DFT results

## tetragonal Ga2Rh2Sr (space group I4/mmm), v_{Ga}^0, calculated in a cell of 25 atoms
r²SCAN results
density of states within about 0.4 eV of the Fermi level: 0.334 states/eV per atom

## orthorhombic MnTiLaB2 (space group F222)
BLYP results
density of states within about 0.4 eV of the Fermi level: 0.890 states/eV per atom
spin polarisation near the Fermi level: -2.48 %
largest spin moment on one atom: 1.462 μB

## B2 RuTi (space group Pm-3m)
r²SCAN results
density of states within about 0.4 eV of the Fermi level: 0.244 states/eV per atom

## hexagonal Pt2Ca (space group P63/mmc), Ca_{Pt}^0 (site 1 of 2), calculated in a cell of 36 atoms
r²SCAN+SOC results
density of states within about 0.4 eV of the Fermi level: 0.504 states/eV per atom

## monoclinic Si6C5Ge (space group Pm)
rMS-RPBEl results
density of states within about 0.4 eV of the Fermi level: 0.077 states/eV per atom

## hexagonal Sn3Ti5 (space group P63/mcm), Ge_{Sn}, substitution level 1/12
HSE06 results
density of states within about 0.4 eV of the Fermi level: 0.507 states/eV per atom

## W2P3 (space group C2/m), Se substituting for P (site 1 of 3), 1 in 18
SOGGA11 results
density of states within about 0.4 eV of the Fermi level: 0.357 states/eV per atom

## orthorhombic La2Sb (space group Pnma)
r²SCAN+SOC results
density of states within about 0.4 eV of the Fermi level: 1.031 states/eV per atom